First-principles data

compound, space group, method, result
tetragonal Ti2HfSi2, "P4/mbm, #127", r2SCAN, R(450 nm) 45 %; R(550 nm) 49 %; R(633 nm) 51 %; R(650 nm) 50 %
cubic CeLiRb2I6, "Fm-3m, #225", r2SCAN+U, size of the spin moment per cerium atom with spin-orbit interaction included 1.02 μB; total spin magnetic moment with spin-orbit coupling 0.99 μB per formula unit